MACE-MPA-0 (machine-learned potential) gives the (11-20) surface of La2IrAgSb2 [R3m] (9.5 Å film) a surface energy of 0.75 J/m².
PW91 predicts that the (001) surface of TaW2 [Fmmm] (20.3 Å film) (remark: doubtful: it includes the strain energy of another functional's geometry) has a surface energy of 3.07 J/m².
DFT-PBEsol predicts that the (110) facet of C1 N1 Ti2 [P4/mmm, #123] (10.6 Å film) has a surface energy of 1.65 J/m².
AM05 gives the (110) surface of SrCa [P4/mmm] (14.4 Å film) a surface energy of 0.43 J/m².
PW91 predicts that the (111) facet of Ca1 Cl2 [Fm3̄m, #225] (15.3 Å film) (remark: doubtful: it includes the strain energy of another functional's geometry) has a surface energy of 0.14 J/m².
DFT-PBEsol predicts that the (101̄0) facet of ordered PbS₀.₅Se₀.₅ [R3̄m, #166] (3.7 Å film) has a surface energy of 0.49 J/m².
DFT-PBEsol gives the (110) facet of Cu1 Ir1 Ni2 [Pmmm, #47] (8.4 Å film) a surface energy of 2.23 J/m².
PBE+D3(BJ) gives the (100) surface of KLaC2O6 [Pmn21] (5.1 Å film) (remark: doubtful: it includes the strain energy of another functional's geometry) a surface energy of 0.84 J/m².
PBE+D3(BJ) gives the (110) facet of half-Heusler MgCuBi [F4̄3m, #216] (6.7 Å film) (remark: doubtful: it includes the strain energy of another functional's geometry) a surface energy of 0.97 J/m².
SevenNet-0 (machine-learned potential) predicts that the (101̄0) facet of Ge1 Pd1 Ti1 [P6̄2m, #189] (9.5 Å film) has a surface energy of 1.39 J/m².
PET-MAD-S 1.6 (machine-learned potential) predicts that the (110) facet of ordered W₀.₂Mo₀.₈ [I4/m, #87] (4.9 Å film) has a surface energy of 3.30 J/m².
SevenNet-l3i5 (machine-learned potential) predicts that the (110) surface of Na2PtH6 [Fm-3m] (5.1 Å film) has a surface energy of 0.18 J/m².
PET-MAD-S 1.6 (machine-learned potential) gives the (112̄0) facet of Mo1 N2 V1 [P6̄m2, #187] (8.5 Å film) a surface energy of 2.87 J/m².
DFT (LDA) predicts that the (010) facet of ordered Hf₀.₅Zr₀.₅O₂ [P2₁/m, #11] (3.6 Å film) (remark: doubtful: it includes the strain energy of another functional's geometry) has a surface energy of 1.30 J/m².
DFT-PBEsol predicts that the (112̄0) facet of wurtzite InSb (4.6 Å film) has a surface energy of 0.36 J/m².
PBEsol+D3(BJ) gives the (100) facet of Al4 Ba1 [I4/mmm, #139] (13.6 Å film) (remark: doubtful: it includes the strain energy of another functional's geometry) a surface energy of 1.19 J/m².
DFT (LDA) gives the (100) surface of In5As3Sb2 [I-4m2] (8.9 Å film) (remark: doubtful: it includes the strain energy of another functional's geometry) a surface energy of 0.56 J/m².
MACE-MPA-0 (machine-learned potential) gives the (001) facet of Mo1 Si6 W2 [C222, #21] (19.8 Å film) a surface energy of 1.79 J/m².
DFT-PBEsol gives the (112̄0) facet of Bi1 Se1 Te1 Tl1 [R3m, #160] (8.7 Å film) a surface energy of 0.35 J/m².
DFT (LDA) gives the (010) facet of ordered Hf₀.₅Ti₀.₅N [C2/m, #12] (13.9 Å film) (remark: doubtful: it includes the strain energy of another functional's geometry) a surface energy of 3.27 J/m².
DFT-r2SCAN predicts that the (010) surface of FeB-type TiSi [Pnma] (5.5 Å film) has a surface energy of 1.99 J/m².
SevenNet-0 (machine-learned potential) predicts that the (001) surface of FeSi-type RuSi [P213] (9.4 Å film) has a surface energy of 1.18 J/m².
optB86b-vdW predicts that the (100) surface of Zn5S4Te [I-4m2] (7.8 Å film) (remark: doubtful: it includes the strain energy of another functional's geometry) has a surface energy of 0.53 J/m².
DFT-r2SCAN predicts that the (010) facet of Ge2 Ni1 Pt1 [P2₁/c, #14] (11.9 Å film) (remark: doubtful: it includes the strain energy of another functional's geometry) has a surface energy of 1.09 J/m².
WC predicts that the (010) facet of h-TiAl₂ (18.1 Å film) (remark: doubtful: it includes the strain energy of another functional's geometry) has a surface energy of 1.72 J/m².
MS2 predicts that the (111) facet of L12 AuCu₃ (8.6 Å film) (remark: doubtful: it includes the strain energy of another functional's geometry) has a surface energy of 1.46 J/m².
optB88-vdW predicts that the (001) facet of cubic ScB₁₂ (11.1 Å film) (remark: doubtful: it includes the strain energy of another functional's geometry) has a surface energy of 4.06 J/m².
DFT-PBEsol gives the (110) facet of Cl2 I1 Li3 [I4/mmm, #139] (11.0 Å film) a surface energy of 0.04 J/m².
PET-OMat-S (machine-learned potential) gives the (010) facet of Ta1 Ti1 [Cmmm, #65] (9.2 Å film) a surface energy of 1.82 J/m².
DFT (LDA) gives the (112̄0) facet of ordered AlP₀.₅As₀.₅ [P3m1, #156] (9.8 Å film) a surface energy of 0.89 J/m².
DFT-PBEsol gives the (110) facet of ordered Ta₀.₅Nb₀.₅Ru [P4/mmm, #123] (10.7 Å film) a surface energy of 2.64 J/m².
PET-OMAD-S+D3(BJ) (machine-learned potential) gives the (112̄0) facet of ordered Mg₀.₅Zn₀.₅Se [R3m, #160] (12.4 Å film) a surface energy of 0.65 J/m².